First-principles data

crystal, symmetry, system, functional, calculated widest gap near the Fermi level [eV], calculated gap between filled and empty levels [eV], net spin moment of the cell [μB], largest spin moment on one atom [μB]
monoclinic BaWO₄ (barium tungsten oxide), C2/c, "W-site Ni (Ni_{W}), 1/4 substitution", HSEsol, 1.724, 1.724, 4, 1.101